First-principles data

* Pr2Mn4GeSiC2 (Amm2): r2SCAN theoretical density 6.55 g/cc, electronic density of states at the Fermi level N(E_F) 0.419 per eV per atom